Task: estimate the optB86b-vdW result for a Pb atom occupying an Ag lattice site in FeAgCuO4 (C2/c) (1/4 substitution).
Answer: DOS within ~0.4 eV of EF 0.525 states/eV per atom, DOS spin polarization near EF -37.85 %, net magnetic moment of the simulation cell (spin only) 6.801 μB and maximum local spin moment 1.748 μB

Task: estimate the HSE06 hybrid DFT result for Nb2PtGa3(10-10) (P63/mmc) (4.5 Å thick film) (remark: doubtful: it includes the strain energy of another functional's geometry).
Answer: E_surf 1.87 J m-2

Task: estimate the r2SCAN+SOC result for BaAg3Sb2(110) (C2/m) (4.4 Å thick film) (remark: doubtful: the gap is so narrow that the bands may be crossed or inverted).
Answer: calculated min. direct gap 0.098 eV

Q: What does DFT-LDA give for Ca3Mg2Ga4(110) (C2/m) (12.4 Å thick film)?
A: The calculated VBM–CBM gap is 0.00 eV.